DFT results

GaSSeTl [R3m, No. 160] was studied in r²SCAN+D4, where its electron effective mass m* equals 0.10 mₑ.

Within r²SCAN+D3(BJ), BaHfN<sub>2</sub>O<sub>8</sub> [C2/m, No. 12] (remark: doubtful) is found to have an electron effective mass m* of 1.39 mₑ.

Within mBJ, Rb2PbSe2O8 [R-3m] is found to have an electron effective mass m* of 0.68 mₑ.

BaSnSr [F-43m, No. 216] was studied in LDA, where its electron effective mass m* equals 1.12 mₑ.

Within optPBE-vdW, O<sub>6</sub>Sc<sub>2</sub>Sr<sub>3</sub> [I4/mmm, No. 139] is found to have an electron effective mass m* of 1.36 mₑ.

Al<sub>4</sub>InP<sub>4</sub>Sb [R3m, No. 160] was studied in r²SCAN+D3(BJ)-ATM+SOC, where its electron effective mass m* equals 0.35 mₑ.

Within LDA, BeBrI<sub>3</sub>Zn [P1, No. 1] (remark: doubtful) is found to have an electron effective mass m* of 0.56 mₑ.

Pb2TeBrCl [C2/m] was studied in rSCAN, where its electron effective mass m* equals 0.25 mₑ.

Within r²SCAN+D4, AuCsSeTeZn [C2/m, No. 12] is found to have an electron effective mass m* of 0.33 mₑ.

Within r²SCAN, CdO<sub>4</sub>Zn<sub>3</sub> [R3m, No. 160] is found to have an electron effective mass m* of 0.13 mₑ.

Within HSE, Be<sub>3</sub>CdSe<sub>2</sub>Te<sub>2</sub> [Fmm2, No. 42] is found to have an electron effective mass m* of 0.33 mₑ.

Within HSE06+D3(BJ), BiSe<sub>3</sub>Sn [R-3, No. 148] is found to have an electron effective mass m* of 0.09 mₑ.

GeMg<sub>2</sub>Se<sub>6</sub>Si [R3, No. 146] was studied in HSE (remark: doubtful), where its electron effective mass m* equals 0.36 mₑ.

Within LDA, lutetium pyrogermanate (Lu<sub>2</sub>Ge<sub>2</sub>O<sub>7</sub>) [C2/m, No. 12] is found to have an electron effective mass m* of 0.39 mₑ.

AsBa<sub>2</sub>Cl [R-3m, No. 166] was studied in rSCAN, where its electron effective mass m* equals 0.47 mₑ.

Within r²SCAN+rVV10, Ca2Bi2O7 [P-1] is found to have an electron effective mass m* of 0.34 mₑ.

AgAuS [P2<sub>1</sub>/m, No. 11] was studied in MN15-L, where its electron effective mass m* equals 0.11 mₑ.

Within mTASK, CrF<sub>6</sub>Fe [R-3, No. 148] (remark: not the ground state; doubtful) is found to have an electron effective mass m* of 5.78 mₑ.

Within TASK, NaLiCd3O4 [Cm] is found to have an electron effective mass m* of 0.32 mₑ.

BaSr3Ge2Se8 [Pm] was studied in LDA, where its electron effective mass m* equals 0.28 mₑ.

Within LDA, AlGe<sub>2</sub>O<sub>7</sub>Sc [C2, No. 5] is found to have an electron effective mass m* of 0.43 mₑ.

Within r²SCAN, CdI<sub>6</sub>Sr<sub>2</sub> [C2/m, No. 12] is found to have an electron effective mass m* of 0.43 mₑ.

Within r²SCAN, O<sub>2</sub>PbSr [Pmc2<sub>1</sub>, No. 26] is found to have an electron effective mass m* of 0.36 mₑ.

Within r²SCAN, Ag<sub>2</sub>FLiO<sub>4</sub>S [P-42m, No. 111] is found to have an electron effective mass m* of 0.50 mₑ.

scandium niobate (ScNbO<sub>4</sub>) [C2/m, No. 12] was studied in mBEEF, where its electron effective mass m* equals 1.09 mₑ.

CsHIORb [Cm, No. 8] was studied in GGA-PBEsol, where its electron effective mass m* equals 0.36 mₑ.

Within HSE, Sc2InY2N5 [C2/m] is found to have an electron effective mass m* of 0.36 mₑ.

AlAuS<sub>2</sub> [Ibam, No. 72] was studied in HSE06+D3(BJ), where its electron effective mass m* equals 0.32 mₑ.

AlO<sub>2</sub>SSb [P4mm, No. 99] was studied in LDA, where its electron effective mass m* equals 0.36 mₑ.

Within r²SCAN, Ga<sub>2</sub>MgTe<sub>4</sub> [I-4, No. 82] is found to have an electron effective mass m* of 0.43 mₑ.

Within TASK, MgPRb [P4/nmm, No. 129] is found to have an electron effective mass m* of 0.46 mₑ.

Ca<sub>2</sub>IO<sub>6</sub>Tl [R3, No. 146] was studied in GGA-PBEsol (remark: doubtful), where its electron effective mass m* equals 1.45 mₑ.